Calculated properties

## near-interface Mg_In plus H in an a-HfO2/a-In2O3 stack, a-In2O3 side of interface 1, d = 3.0 Å
hybrid DFT (HSE06) results
remark: one site in one model; a metastable level; the glass itself may hold the carrier; this method missed its lab check
(+1/0) charge transition level above the a-In2O3 VBM: 0.89 eV